{"formula": "ZrTi3", "sg": "Imm2", "xc": "WC", "DOS near EF (about ±0.4 eV) [states/eV per atom]": 1.329}